Relaxed structures from a DFT study of interstitial C near the interface of SiO2 on the polar faces of 4H-SiC (model 3)

They can include metastable forms and reference structures, such as a clean host or a free molecule. Learned potentials proposed many of the starting structures, and made any amorphous part.

A periodic cell (C92H8O62Si119, charge +1, net moment 1 μB), relaxed in r2SCAN:
281
Lattice="11.0972 0 0 -0.4268 11.089 0 -0.2774 0.1456 26.3739" pbc="T T T"
C 3.285 7.476 0.531
C 4.121 4.492 0.589
C 5.526 9.642 0.643
C 8.001 0.787 0.676
C 5.025 1.529 0.703
C 2.03 2.22 0.672
C 10.112 2.987 0.748
C 7.127 3.754 0.674
C 1.145 5.22 0.711
C 6.298 6.693 0.747
C 2.503 10.41 0.707
C 9.285 5.953 0.788
C 0.301 8.182 0.799
C 8.462 8.927 0.844
C 10.317 11.046 0.994
Si 2.863 5.737 1.235
Si 6.715 2.032 1.314
Si 3.751 2.776 1.264
Si 0.727 3.492 1.289
Si 8.83 4.24 1.331
Si 5.839 4.973 1.298
Si 5.011 7.937 1.276
Si 2.031 8.658 1.288
Si 4.241 10.881 1.281
Si 9.595 1.347 1.44
Si -0.116 6.439 1.361
Si 7.997 7.162 1.353
Si 7.161 10.17 1.376
Si 1.754 0.564 1.479
Si 10.123 9.283 1.566
C 6.712 2.02 3.205
C 3.716 2.76 3.168
C 0.742 3.483 3.188
C 8.837 4.231 3.222
C 5.843 4.972 3.188
C 2.871 5.729 3.151
C -0.113 6.448 3.243
C 7.996 7.2 3.236
C 4.997 7.937 3.176
C 2.032 8.675 3.195
C 7.148 10.156 3.245
C 4.166 10.883 3.184
C 1.58 0.524 3.283
C 9.674 1.29 3.291
C 10.139 9.383 3.377
Si 5.424 3.253 3.832
Si 2.445 4.002 3.817
Si 7.554 5.466 3.849
Si 4.568 6.211 3.821
Si 1.599 6.945 3.846
Si 3.732 9.161 3.842
Si 6.289 0.297 3.861
Si 3.329 1.04 3.855
Si 0.297 1.79 3.885
Si 8.398 2.527 3.893
Si 10.555 4.722 3.854
Si 9.698 7.649 3.928
Si 6.704 8.421 3.854
Si 0.759 9.871 3.921
Si 8.841 10.64 3.923
C 6.283 0.29 5.745
C 3.3 1.035 5.739
C 5.424 3.25 5.723
C 2.443 3.998 5.717
C 10.559 4.726 5.746
C 7.558 5.467 5.739
C 4.57 6.211 5.717
C 1.595 6.952 5.741
C 6.704 8.421 5.744
C 3.722 9.165 5.737
C 0.313 1.774 5.762
C 8.41 2.515 5.766
C 9.699 7.671 5.796
C 0.75 9.9 5.793
C 8.845 10.638 5.791
Si 1.594 0.544 6.404
Si 9.698 1.281 6.394
Si 6.7 2.018 6.372
Si 3.719 2.768 6.361
Si 0.745 3.504 6.383
Si 8.847 4.243 6.375
Si 5.845 4.979 6.357
Si 2.87 5.719 6.369
Si -0.106 6.45 6.397
Si 7.984 7.189 6.388
Si 4.995 7.929 6.372
Si 2.026 8.665 6.404
Si 10.13 9.404 6.42
Si 7.132 10.14 6.39
Si 4.149 10.886 6.376
C 6.7 2.014 8.242
C 3.712 2.764 8.241
C 8.856 4.247 8.247
C 5.843 4.981 8.237
C 1.587 0.547 8.291
C 9.702 1.277 8.262
C 0.744 3.505 8.268
C 2.864 5.718 8.258
C -0.104 6.465 8.281
C 7.993 7.197 8.262
C 4.99 7.928 8.256
C 2.017 8.669 8.29
C 10.131 9.412 8.303
C 7.136 10.134 8.266
C 4.141 10.886 8.255
Si 7.137 3.75 8.846
Si 10.972 0.051 8.938
Si 7.991 0.778 8.873
Si 4.982 1.53 8.877
Si 2.021 2.276 8.921
Si 10.13 3 8.885
Si 4.133 4.483 8.889
Si 1.165 5.231 8.919
Si 9.283 5.976 8.895
Si 6.287 6.707 8.88
Si 3.287 7.432 8.924
Si 8.425 8.91 8.931
Si 5.423 9.652 8.89
Si 2.438 10.395 8.918
Si 0.313 8.188 8.952
C 7.983 0.767 10.74
C 7.141 3.753 10.705
C 10.963 0.061 10.844
C 4.972 1.531 10.756
C 2.024 2.284 10.826
C 10.129 2.99 10.76
C 4.125 4.485 10.78
C 1.157 5.237 10.815
C 9.298 5.981 10.775
C 6.296 6.712 10.753
C 3.278 7.429 10.832
C 8.435 8.902 10.839
C 5.42 9.647 10.771
C 2.433 10.402 10.809
C 0.316 8.206 10.869
Si 6.701 2.019 11.291
Si 8.86 4.244 11.323
Si 5.853 4.982 11.317
Si 1.585 0.556 11.445
Si 9.647 1.29 11.437
Si 0.72 3.512 11.421
Si 8.002 7.156 11.449
Si 5.001 7.916 11.4
Si 7.133 10.135 11.395
Si 4.148 10.888 11.395
Si 3.739 2.777 11.473
Si 2.853 5.699 11.482
Si -0.105 6.475 11.474
Si 2.029 8.694 11.498
Si 10.129 9.434 11.526
C 6.694 1.999 13.098
C 8.885 4.256 13.143
C 5.835 4.988 13.131
C 1.584 0.591 13.325
C 0.689 3.52 13.298
C 5.006 7.884 13.272
C 7.118 10.112 13.267
C 4.165 10.885 13.273
C 9.593 1.302 13.359
C 3.771 2.784 13.448
C 2.846 5.679 13.44
C -0.082 6.489 13.392
C 8.005 7.113 13.375
C 2.059 8.724 13.431
C 10.132 9.463 13.487
Si 6.297 0.334 13.772
Si 3.339 1.028 13.918
Si 0.219 1.798 13.852
Si 8.262 2.655 13.87
Si 5.626 3.302 13.898
Si 10.494 4.761 13.897
Si 7.515 5.267 13.893
Si 4.613 6.142 13.874
Si 6.717 8.356 13.857
Si 2.369 3.917 14.049
Si 1.632 6.999 14.043
Si 9.695 7.685 14.028
Si 3.831 9.165 13.969
Si 8.754 10.665 14.009
Si 0.786 9.996 14.075
C 7.141 3.729 15.118
O 6.403 0.549 15.387
O 3.403 0.856 15.54
O 0.072 1.872 15.464
O 10.193 4.829 15.527
O 4.839 5.944 15.485
H 9.683 7.653 15.511
O 6.676 8.264 15.482
O 4.197 9.155 15.601
O 8.425 10.691 15.642
O 2.033 3.641 15.682
O 1.763 7.2 15.678
O 0.997 10.247 15.719
H 7.147 3.723 16.203
Si 0.998 2.651 16.531
Si 5.517 8.759 16.504
Si 7.07 11.113 16.453
Si 2.384 0.174 16.594
Si 10.5 4.888 17.112
Si 4.69 6.056 17.082
Si 1.854 6.758 17.233
O 1.688 1.448 17.345
O 6.268 9.964 17.292
O 7.846 1.235 17.444
O -0.006 3.437 17.527
O 0.569 5.889 17.51
O 3.157 5.858 17.494
O 5.169 7.549 17.516
O 5.51 4.891 17.821
O 2.726 10.539 17.802
O 9.311 5.494 18.037
O 1.838 7.862 18.418
Si 7.563 1.685 18.945
O 7.032 3.206 19.034
Si 5.726 4.138 19.23
Si 9.63 6.29 19.441
O 10.515 7.666 19.419
Si 2.585 10.551 19.412
O 6.491 0.708 19.688
O 8.968 1.588 19.743
O 4.467 3.211 19.658
Si 0.915 8.239 19.708
O 1.162 9.85 19.829
O 3.841 9.646 19.908
O 3.072 0.957 20.05
O 8.187 6.709 20.008
O 5.994 5.25 20.373
O 10.415 5.206 20.376
O 5.904 7.918 20.459
Si 3.844 2.193 20.762
Si 6.782 6.603 20.777
Si 4.795 8.957 21.01
O 1.362 7.652 21.168
Si 6.266 0.618 21.302
Si 9.039 1.672 21.343
O 5.014 1.558 21.695
O 2.893 3.033 21.761
O 9.44 3.152 21.792
Si 10.339 4.484 21.814
O 5.581 10.175 21.76
O 10.116 0.628 21.918
O 7.602 1.237 21.983
O 2.806 5.696 22.018
O 3.848 8.116 22.005
Si 2.5 7.273 22.25
O 7.113 6.5 22.367
O 0.683 4.169 22.45
Si 2.287 4.275 22.586
O 9.573 5.475 22.81
Si 8.223 6.035 23.433
O 9.123 9.616 23.374
Si 9.725 11.121 23.399
O 0.655 0.225 23.766
O 2.104 7.568 23.838
O 2.704 4.246 24.166
O 8.764 7.271 24.313
Si 8.251 8.765 24.445
O 9.205 0.781 24.494
O 7.604 5.041 24.523
O 6.635 8.716 24.48
O 5.246 3.93 24.639
O 4.126 9.025 24.621
O 7.386 2.486 24.661
O 4.188 6.345 24.741
O 6.05 11.158 24.666
Si 3.279 7.682 24.995
Si 1.402 0.592 25.137
Si 3.939 4.768 25.083
Si 5.497 9.692 25.148
Si 7.727 1.007 25.17
Si 6.763 3.857 25.191
O 1.776 2.142 25.562
O 2.182 10.665 25.593
O 8.646 9.401 25.874
H 4.762 1.669 25.979
H 9.803 3.081 26.025
H 0.809 5.382 25.986
H 6.067 6.833 26.027
H 9.027 6.112 26.073
H -0.078 8.371 26.081
C 0.167 0.228 26.353

A periodic cell (C92H8O62Si119, charge -1, net moment 1 μB), relaxed in r2SCAN:
281
Lattice="11.0972 0 0 -0.4268 11.089 0 -0.2774 0.1456 26.3739" pbc="T T T"
C 7.982 0.773 0.634
C 4.126 4.504 0.608
C 3.27 7.495 0.593
C 0.051 0.049 0.732
C 5.019 1.54 0.699
C 7.147 3.763 0.661
C 1.167 5.244 0.744
C 5.5 9.639 0.674
C 1.962 2.2 0.764
C 10.145 3.106 0.771
C 9.288 5.99 0.8
C 6.314 6.718 0.754
C 0.328 8.183 0.796
C 8.512 8.991 0.82
C 2.405 10.419 0.814
Si 9.763 1.317 0.99
Si 3.714 2.761 1.245
Si 6.74 2.024 1.295
Si 0.729 3.526 1.344
Si 8.851 4.266 1.337
Si 5.861 4.982 1.29
Si 2.869 5.752 1.264
Si 8.029 7.221 1.346
Si 5.01 7.947 1.296
Si 4.181 10.892 1.262
Si -0.108 6.466 1.363
Si 2.022 8.672 1.367
Si 10.228 9.466 1.409
Si 7.167 10.193 1.355
Si 1.612 0.554 1.61
C 9.724 1.265 3.189
C 6.73 2.025 3.19
C 3.726 2.77 3.172
C 0.752 3.507 3.239
C 8.851 4.245 3.23
C 5.862 4.984 3.188
C 2.885 5.735 3.179
C 8.013 7.221 3.234
C 5.008 7.943 3.197
C 7.164 10.162 3.234
C 4.164 10.892 3.188
C -0.098 6.464 3.252
C 2.038 8.673 3.258
C 10.174 9.43 3.287
C 1.612 0.547 3.403
Si 6.303 0.301 3.831
Si 8.46 2.491 3.812
Si 5.444 3.257 3.811
Si 2.457 4.004 3.829
Si 7.577 5.477 3.837
Si 4.585 6.218 3.824
Si 6.723 8.439 3.842
Si 3.339 1.052 3.875
Si 0.281 1.787 3.88
Si 10.564 4.738 3.855
Si 1.609 6.949 3.864
Si 9.725 7.704 3.874
Si 3.741 9.174 3.85
Si 0.762 9.894 3.936
Si 8.882 10.677 3.856
C 6.301 0.297 5.735
C 8.435 2.515 5.733
C 5.444 3.26 5.718
C 2.464 4.005 5.737
C 7.575 5.48 5.739
C 4.587 6.219 5.728
C 6.719 8.43 5.743
C 3.329 1.048 5.768
C 0.322 1.79 5.781
C 10.572 4.743 5.757
C 1.611 6.955 5.763
C 9.719 7.696 5.771
C 3.739 9.177 5.753
C 0.759 9.905 5.816
C 8.865 10.643 5.767
Si 6.728 2.026 6.341
Si 8.862 4.242 6.35
Si 5.866 4.987 6.345
Si 1.608 0.559 6.395
Si 9.712 1.285 6.369
Si 3.743 2.777 6.362
Si 0.757 3.513 6.377
Si 2.887 5.724 6.371
Si -0.097 6.466 6.384
Si 8.006 7.204 6.364
Si 5.013 7.939 6.365
Si 2.039 8.674 6.403
Si 10.139 9.419 6.406
Si 7.158 10.152 6.364
Si 4.172 10.899 6.374
C 6.72 2.021 8.232
C 8.87 4.251 8.24
C 5.861 4.988 8.238
C 1.604 0.557 8.297
C 9.715 1.283 8.258
C 3.734 2.775 8.252
C 0.761 3.516 8.275
C 2.882 5.728 8.268
C -0.091 6.478 8.281
C 8.012 7.206 8.254
C 5.008 7.936 8.261
C 2.035 8.678 8.299
C 10.145 9.422 8.305
C 7.154 10.143 8.26
C 4.162 10.895 8.264
Si 7.155 3.755 8.833
Si 10.987 0.061 8.926
Si 8.008 0.785 8.859
Si 5.004 1.539 8.868
Si 2.039 2.286 8.915
Si 10.145 3.005 8.871
Si 4.152 4.492 8.886
Si 1.179 5.241 8.91
Si 9.298 5.982 8.879
Si 6.307 6.715 8.867
Si 3.305 7.442 8.92
Si 0.328 8.199 8.943
Si 8.442 8.919 8.917
Si 5.443 9.661 8.882
Si 2.456 10.406 8.913
C 7.999 0.774 10.737
C 7.158 3.759 10.702
C 10.98 0.069 10.844
C 4.991 1.539 10.758
C 2.042 2.292 10.829
C 10.145 2.997 10.757
C 4.143 4.494 10.785
C 1.173 5.246 10.816
C 9.314 5.987 10.77
C 6.314 6.719 10.75
C 3.296 7.438 10.836
C 8.452 8.909 10.837
C 5.439 9.654 10.772
C 2.451 10.41 10.813
C 0.333 8.214 10.869
Si 6.719 2.026 11.284
Si 8.876 4.25 11.311
Si 5.871 4.989 11.309
Si 1.603 0.564 11.44
Si 9.664 1.297 11.425
Si 0.736 3.52 11.412
Si 8.02 7.164 11.438
Si 5.02 7.924 11.392
Si 7.151 10.143 11.388
Si 4.167 10.896 11.391
Si 3.757 2.783 11.467
Si 2.868 5.707 11.475
Si -0.09 6.483 11.465
Si 2.046 8.702 11.493
Si 10.146 9.442 11.515
C 6.712 2.006 13.097
C 8.902 4.263 13.136
C 5.853 4.996 13.129
C 1.602 0.597 13.326
C 0.705 3.527 13.297
C 5.024 7.892 13.269
C 7.136 10.119 13.266
C 4.185 10.892 13.277
C 9.609 1.308 13.355
C 2.861 5.686 13.441
C -0.066 6.496 13.389
C 8.024 7.119 13.37
C 2.077 8.731 13.434
C 3.788 2.79 13.454
C 10.15 9.469 13.484
Si 6.318 0.342 13.772
Si 0.235 1.804 13.845
Si 6.736 8.362 13.849
Si 3.357 1.033 13.921
Si 8.28 2.662 13.863
Si 5.644 3.309 13.895
Si 10.509 4.768 13.889
Si 7.533 5.274 13.886
Si 4.629 6.15 13.865
Si 2.384 3.924 14.046
Si 1.647 7.005 14.04
Si 9.712 7.692 14.021
Si 3.85 9.171 13.966
Si 8.773 10.67 14.001
Si 0.801 10.002 14.071
C 7.161 3.737 15.115
O 6.432 0.559 15.39
O 3.417 0.852 15.546
O 0.086 1.874 15.459
O 10.205 4.834 15.521
O 4.848 5.958 15.479
H 9.699 7.659 15.505
O 6.698 8.265 15.477
O 4.219 9.157 15.602
O 8.45 10.688 15.637
O 2.044 3.647 15.683
O 1.769 7.207 15.679
O 1.005 10.252 15.72
H 7.167 3.731 16.2
Si 1.007 2.656 16.526
Si 5.542 8.76 16.499
Si 7.101 11.117 16.453
Si 2.392 0.175 16.598
Si 10.504 4.889 17.107
Si 4.705 6.06 17.075
Si 1.859 6.762 17.233
O 1.698 1.454 17.342
O 6.295 9.964 17.286
O 7.9 1.228 17.448
O -0.006 3.435 17.519
O 0.585 5.875 17.504
O 3.172 5.876 17.494
O 5.2 7.548 17.514
O 5.512 4.874 17.791
O 2.716 10.532 17.812
O 9.312 5.505 18.019
O 1.826 7.858 18.421
Si 7.603 1.687 18.949
O 7.04 3.201 19.003
Si 5.72 4.113 19.2
O 10.511 7.642 19.437
Si 2.579 10.538 19.428
Si 9.624 6.264 19.451
O 4.461 3.178 19.605
O 6.519 0.699 19.655
Si 0.914 8.215 19.728
O 9.007 1.628 19.75
O 1.16 9.828 19.843
O 3.842 9.64 19.919
O 3.042 0.954 20.045
O 8.174 6.668 20.019
O 10.426 5.147 20.328
O 5.964 5.229 20.338
O 5.882 7.881 20.505
Si 3.831 2.193 20.744
Si 6.764 6.558 20.797
Si 4.791 8.956 21.041
O 1.374 7.614 21.169
Si 6.275 0.63 21.274
Si 9.069 1.674 21.364
O 5.003 1.544 21.65
O 2.91 3.071 21.73
O 5.613 10.183 21.729
O 9.51 3.141 21.835
Si 10.375 4.498 21.811
O 10.075 0.548 21.924
O 7.582 1.321 21.916
O 3.819 8.162 22.047
O 2.844 5.716 22.091
Si 2.488 7.287 22.306
O 7.083 6.386 22.374
O 0.718 4.212 22.452
Si 2.322 4.279 22.627
O 9.618 5.587 22.709
O 8.936 9.429 23.227
Si 8.238 5.963 23.421
Si 9.483 10.953 23.379
O 2.012 7.601 23.856
O -0.177 11.121 24.097
O 8.77 0.558 24.235
O 2.732 4.188 24.202
O 7.81 4.815 24.428
O 8.592 7.195 24.375
Si 8.104 8.708 24.426
O 6.489 8.71 24.485
O 7.028 2.395 24.586
O 5.304 4.189 24.609
O 3.962 9.094 24.677
O 5.799 11.161 24.688
O 4.064 6.414 24.76
H 10.142 3.003 24.895
Si 3.929 4.832 25.119
Si 3.158 7.736 25.063
Si 7.53 0.99 25.153
Si 6.778 3.846 25.18
Si 5.369 9.695 25.188
Si 0.812 0.413 25.556
O 1.438 1.958 25.716
C 9.704 2.6 25.809
O 8.602 9.387 25.795
O 1.725 10.53 25.759
H 4.746 1.671 25.975
H 0.829 5.368 26.019
H 6.062 6.868 26.033
H 9.04 6.13 26.086
H 0.046 8.345 26.073

A periodic cell (C92H8O62Si119, charge +2), relaxed in r2SCAN:
281
Lattice="11.0972 0 0 -0.4268 11.089 0 -0.2774 0.1456 26.3739" pbc="T T T"
C 0.452 0.078 0.083
C 3.283 7.474 0.53
C 4.121 4.497 0.581
C 5.523 9.64 0.639
C 7.988 0.789 0.667
C 5.019 1.527 0.69
C 2.013 2.22 0.672
C 10.108 2.99 0.745
C 7.124 3.759 0.665
C 1.147 5.215 0.706
C 6.296 6.698 0.737
C 2.505 10.398 0.724
C 9.287 5.959 0.778
C 0.31 8.18 0.786
C 8.465 8.94 0.812
C 10.258 11.058 0.968
Si 2.864 5.737 1.236
Si 6.701 2.046 1.312
Si 3.755 2.788 1.25
Si 0.72 3.499 1.302
Si 8.821 4.253 1.329
Si 5.838 4.978 1.295
Si 7.993 7.16 1.345
Si 5.008 7.936 1.276
Si 2.041 8.643 1.304
Si 4.254 10.88 1.286
Si -0.113 6.429 1.358
Si 7.152 10.171 1.372
Si 1.833 0.585 1.526
Si 9.531 1.393 1.453
Si 10.111 9.221 1.565
C 2.872 5.73 3.147
C 6.711 2.023 3.197
C 3.713 2.761 3.155
C 0.742 3.488 3.189
C 8.837 4.237 3.215
C 5.844 4.977 3.181
C -0.11 6.452 3.236
C 7.999 7.207 3.225
C 4.999 7.939 3.172
C 2.035 8.675 3.197
C 7.151 10.158 3.236
C 4.168 10.886 3.182
C 1.586 0.528 3.295
C 9.681 1.29 3.278
C 10.148 9.402 3.352
Si 5.424 3.26 3.831
Si 2.447 4.006 3.82
Si 7.553 5.471 3.85
Si 4.57 6.214 3.824
Si 3.737 9.162 3.849
Si 6.291 0.3 3.862
Si 3.342 1.047 3.871
Si 0.302 1.799 3.892
Si 8.393 2.539 3.894
Si 10.554 4.727 3.859
Si 1.603 6.943 3.852
Si 9.699 7.647 3.924
Si 6.704 8.423 3.855
Si 0.771 9.872 3.927
Si 8.837 10.643 3.923
C 6.287 0.292 5.74
C 3.305 1.039 5.742
C 5.426 3.253 5.716
C 2.446 4 5.713
C 10.561 4.731 5.743
C 7.561 5.472 5.733
C 4.572 6.214 5.713
C 1.598 6.954 5.739
C 6.706 8.424 5.738
C 3.725 9.168 5.735
C 0.314 1.777 5.759
C 8.415 2.516 5.759
C 9.703 7.681 5.785
C 0.752 9.903 5.79
C 8.849 10.642 5.782
Si 1.597 0.548 6.409
Si 9.701 1.284 6.397
Si 6.701 2.02 6.373
Si 3.722 2.773 6.368
Si 0.748 3.509 6.387
Si 8.85 4.248 6.377
Si 5.848 4.982 6.359
Si 2.874 5.721 6.374
Si -0.102 6.455 6.4
Si 7.985 7.194 6.388
Si 4.998 7.931 6.375
Si 2.03 8.667 6.409
Si 10.133 9.409 6.424
Si 7.135 10.142 6.392
Si 4.154 10.887 6.383
C 6.704 2.016 8.237
C 3.716 2.767 8.24
C 8.858 4.249 8.243
C 5.846 4.983 8.233
C 1.59 0.55 8.289
C 9.705 1.279 8.258
C 0.747 3.508 8.266
C 2.867 5.721 8.256
C -0.102 6.469 8.277
C 7.997 7.2 8.257
C 4.993 7.93 8.254
C 2.02 8.672 8.288
C 10.134 9.416 8.3
C 7.14 10.137 8.262
C 4.144 10.889 8.254
Si 7.14 3.753 8.847
Si 10.975 0.054 8.941
Si 7.993 0.78 8.875
Si 4.985 1.533 8.88
Si 2.025 2.279 8.925
Si 10.133 3.002 8.887
Si 4.136 4.486 8.892
Si 1.168 5.234 8.921
Si 9.285 5.978 8.896
Si 6.29 6.71 8.881
Si 3.291 7.435 8.928
Si 8.429 8.912 8.934
Si 5.426 9.654 8.893
Si 2.441 10.398 8.922
Si 0.317 8.192 8.955
C 7.987 0.769 10.738
C 7.144 3.754 10.702
C 10.966 0.063 10.842
C 4.976 1.533 10.754
C 2.027 2.286 10.824
C 10.132 2.992 10.757
C 4.128 4.487 10.778
C 1.16 5.239 10.812
C 9.301 5.983 10.772
C 6.299 6.714 10.75
C 3.281 7.431 10.83
C 8.439 8.904 10.837
C 5.424 9.648 10.769
C 2.436 10.404 10.807
C 0.32 8.208 10.866
Si 6.704 2.021 11.293
Si 8.863 4.246 11.323
Si 5.856 4.984 11.318
Si 1.589 0.558 11.448
Si 9.65 1.292 11.439
Si 0.723 3.514 11.423
Si 5.005 7.918 11.402
Si 7.137 10.137 11.397
Si 4.152 10.889 11.397
Si 3.743 2.779 11.476
Si 2.856 5.701 11.484
Si -0.102 6.477 11.476
Si 8.006 7.158 11.451
Si 2.032 8.696 11.501
Si 10.132 9.436 11.528
C 6.698 2.001 13.098
C 8.888 4.257 13.141
C 5.838 4.99 13.13
C 1.588 0.592 13.325
C 0.693 3.521 13.297
C 5.01 7.885 13.271
C 7.122 10.113 13.266
C 4.169 10.886 13.272
C 9.596 1.303 13.358
C 3.775 2.785 13.447
C 2.849 5.68 13.438
C -0.079 6.49 13.39
C 8.009 7.114 13.373
C 2.063 8.726 13.429
C 10.136 9.464 13.485
Si 6.301 0.335 13.774
Si 3.343 1.029 13.92
Si 0.223 1.799 13.853
Si 8.266 2.656 13.87
Si 5.63 3.303 13.899
Si 10.497 4.762 13.897
Si 7.518 5.268 13.893
Si 4.616 6.143 13.875
Si 6.721 8.357 13.857
Si 2.373 3.918 14.05
Si 1.635 7 14.042
Si 9.698 7.687 14.029
Si 3.835 9.166 13.97
Si 8.758 10.666 14.009
Si 0.79 9.997 14.076
C 7.145 3.731 15.117
O 6.409 0.55 15.387
O 3.408 0.855 15.541
O 0.077 1.873 15.465
O 10.195 4.828 15.525
O 4.841 5.941 15.485
H 9.686 7.654 15.511
O 6.679 8.262 15.482
O 4.2 9.154 15.6
O 8.429 10.69 15.64
O 2.038 3.642 15.68
O 1.766 7.201 15.675
O 1.002 10.247 15.719
H 7.15 3.725 16.203
Si 1.004 2.652 16.532
Si 5.52 8.756 16.505
Si 7.074 11.109 16.453
Si 2.388 0.174 16.595
Si 10.502 4.887 17.11
Si 4.69 6.053 17.083
Si 1.855 6.758 17.23
O 1.694 1.448 17.346
O 6.271 9.962 17.292
O 7.852 1.231 17.445
O 0.001 3.439 17.527
O 0.564 5.897 17.508
O 3.156 5.857 17.494
O 5.172 7.546 17.517
O 5.508 4.888 17.825
O 2.728 10.538 17.805
O 9.311 5.486 18.038
O 1.838 7.863 18.415
Si 7.565 1.68 18.943
O 7.026 3.197 19.04
Si 5.722 4.132 19.231
Si 9.633 6.285 19.437
O 10.513 7.665 19.42
Si 2.586 10.544 19.414
O 6.503 0.694 19.694
O 8.97 1.594 19.747
O 4.462 3.208 19.666
Si 0.914 8.236 19.701
O 1.163 9.845 19.836
O 3.839 9.635 19.915
O 8.192 6.699 20.015
O 3.078 0.947 20.063
O 5.993 5.242 20.378
O 10.424 5.204 20.376
O 5.905 7.91 20.468
Si 3.852 2.184 20.767
Si 6.784 6.593 20.774
Si 4.792 8.947 21.014
O 1.361 7.641 21.163
Si 6.272 0.604 21.304
Si 9.033 1.689 21.343
O 5.028 1.553 21.699
O 2.903 3.015 21.78
O 9.407 3.174 21.801
Si 10.341 4.484 21.81
O 5.576 10.164 21.772
O 10.137 0.673 21.935
O 7.615 1.21 21.996
O 2.796 5.685 22.043
O 3.847 8.104 22.016
Si 2.494 7.266 22.245
O 7.119 6.489 22.369
O 0.678 4.137 22.453
Si 2.281 4.256 22.59
O 9.602 5.49 22.818
O 9.035 9.63 23.332
Si 8.238 6.032 23.422
Si 9.676 11.113 23.386
O 0.605 0.134 23.815
O 2.087 7.57 23.837
O 2.695 4.222 24.182
O 8.762 7.275 24.31
Si 8.216 8.756 24.423
O 9.207 0.783 24.518
O 7.631 5.038 24.524
O 6.606 8.691 24.497
O 5.249 3.947 24.63
O 4.097 9.043 24.629
O 7.372 2.485 24.654
O 4.178 6.351 24.736
O 6.049 11.148 24.663
Si 3.264 7.684 24.985
Si 1.388 0.552 25.127
Si 3.936 4.774 25.071
Si 5.48 9.688 25.143
Si 7.714 1.009 25.156
Si 6.766 3.867 25.178
O 1.642 2.109 25.564
O 2.137 10.633 25.613
O 8.644 9.406 25.845
H 4.769 1.665 25.966
H 9.792 3.09 26.021
H 0.81 5.372 25.98
H 6.062 6.837 26.016
H 9.027 6.115 26.062
H -0.069 8.35 26.068
